Computed values

r2SCAN predicts that Al on Si's site next to B on Si's site in 4H-SiC (P63mc) (4H polytype, charge 0, Cs symmetry, local vibrational mode: the 3rd highest of 3, mostly of atoms other than the defect's B, in a phonon gap) (remark: the structure may be metastable in r2SCAN) has a kinetic energy fraction of the mode localized on a C neighbor at 1.61 Å from the defect B of 0.53, a mode kinetic energy fraction on the larger contributor of 2 nearby Si atoms of 0.09, a kinetic energy fraction of the mode localized on a C neighbor at 1.68 Å from the defect B of 0.07, a modal KE fraction (nearby Si, lower value of 2) of 0.07 and a kinetic energy fraction of the mode localized on a C neighbor at 1.66 Å from the defect B of 0.05.
r2SCAN gives the N–N complex (N_{Si}–N_{Si}) in diamond cubic silicon (charge 0, D3d symmetry, local vibrational mode: the highest of 2, shared by the defect's N and N, 2-fold degenerate) a mode kinetic energy fraction on the second of the defect's two N atoms of 0.41, a proportion of the vibrational mode's kinetic energy carried by one atom of the defect's nitrogen pair of 0.38, a largest single-atom fractional contribution to the mode kinetic energy among the 6 Si neighbors 1.83 Å away from the N of the defect of 0.04, a 2nd highest kinetic energy distribution (KED) fraction among the 6 silicon atoms 1.83 Å from the defect's nitrogen of 0.04, a squared amplitude of the normalised mass-weighted eigenvector on a Si atom 1.83 Å from the defect N, 3rd largest of 6 such values of 0.03 and a 4th largest fractional contribution to the mode kinetic energy among the 6 Si neighbours 1.83 Å away from the N of the defect of 0.03.
r2SCAN gives N on Ga's site in wurtzite GaN (P63mc) (charge +2, Cs symmetry, local vibrational mode: the 5th highest of 7, mostly of atoms other than the defect's N, in a phonon gap) an E_kin(atom)/E_kin(mode) for N at 1.41 Å from the defect N (larger ratio of 2 such atoms) of 0.41, a fraction of the mode's kinetic energy on an N atom 1.41 Å from the defect N (smaller fraction of 2 such atoms) of 0.40 and a fractional contribution to the kinetic energy of the mode from one nitrogen atom located 1.30 Å from the defect nitrogen of 0.11.
r2SCAN predicts that B on Si's site next to interstitial Na in α-quartz SiO2 (P3221) (charge +1, C1 symmetry, local vibrational mode: the highest of 4) has a fraction of the mode's kinetic energy localized on the defect's B atom of 0.59, a squared amplitude of the normalised mass-weighted eigenvector on one O atom at a distance of 1.36 Å from the defect B of 0.17, a squared amplitude of the normalised mass-weighted eigenvector on one O atom at a distance of 1.35 Å from the defect B of 0.15 and a polar angle θ of the displacement relative to c (defect B) of 32 °.